Computed values

## FeNiTe2 in P-3m1
DFT-PBE results
density of states within about 0.2 eV of the Fermi energy: 0.940 states/eV per atom
average band velocity magnitude at E_F: 3.037 10⁵ m/s